Within DFT (r2SCAN), HfV3Al2C2 in P3m1 is found to have a mean density of states in a window of roughly ±0.4 eV centred on E_F of 0.503 states/eV per atom. Niobium-site manganese (site 3 of 3) in Mo₆Nb₅Ta in C2/m, #12 (sublattice concentration 1/10) was studied in vdW-DF-C09, where its mean density of states in a window of roughly ±0.4 eV centred on E_F equals 0.674 states/eV per atom.